homogeneous gas-phase protolytic reaction between WH(O)Cl3 and H2 producing WH2(O)Cl2 and HCl | ωB97X-D3(BJ) | length of the reacting W–Cl bond in the first reactant: 2.27 Å | Mayer bond order (MBO) of the reactive W–Cl bond in the first reactant: 1.13 | Hirshfeld stockholder charge of the first reactant's tungsten atom: 0.64 e | length of the reacting H–H bond in the second reactant: 0.76 Å | Mayer bond order of the reactive hydrogen–hydrogen bond in reactant 2: 1.00